First-principles data

chalcopyrite cadmium silicon arsenide, neutral V_{Cd} center, under cadmium-rich conditions by r2SCAN meta-GGA -> defect formation energy 2.29 eV